crystal & symmetry & system & theory & volume [Å³ per atom] \\
\hline
Ta5W2 & R-3m & - & HSE06 & 17 \\
chalcopyrite CuBSe2 & I-42d & uniaxial [110] strain of +3% & PBEsol & 17 \\